First-principles data

We ran WC on VNbN2 [Imm2] (+1.2% uniaxial strain along [001]) and found that its density of states within about 0.2 eV of the Fermi level is 0.162 states/eV per atom and its mean Fermi velocity is 2.632 10⁵ m/s. We ran PBEsol+SOC on Co2LuGe2 [I4/mmm] and found that its density of states within about 0.2 eV of the Fermi level is 0.600 states/eV per atom. When MgZr3P [Pm-3m] is calculated with HSE06, the density of states within about 0.2 eV of the Fermi level is 0.535 states/eV per atom, the shear modulus (Hill average) is 59.81 GPa, the Young's modulus (Hill average) is 150.3 GPa, the elastic constant C11 is 252.8 GPa, the elastic constant C12 is 27.76 GPa and the elastic constant C44 is 38.07 GPa. When Sn3S2SeTe3 [R3] is calculated with optB86b-vdW, the density of states within about 0.2 eV of the Fermi level is 0.445 states/eV per atom. When ZnIr2Ba2 [R-3m] is calculated with LDA, the density of states within about 0.2 eV of the Fermi level is 0.749 states/eV per atom. When LiNi [R-3m] is calculated with SCAN (remark: doubtful: the average over energy may be far from the value at the Fermi level itself, and can even change the other way), the density of states within about 0.2 eV of the Fermi level is 0.839 states/eV per atom. We ran PBEsol+SOC on Ir2WTiY [I-4m2] and found that its density of states within about 0.2 eV of the Fermi level is 0.690 states/eV per atom. When ScCo4Zn [F-43m] (+4.5% uniaxial strain along [111]) is calculated with rev-vdW-DF2, the density of states within about 0.2 eV of the Fermi level is 1.271 states/eV per atom, the spin polarisation near the Fermi level is -64.00 %, the largest spin moment on one atom is 1.257 μB, the energy relative to the unstrained cell is 11.75 meV/atom and the uniaxial stress, positive in tension is 6.691 GPa.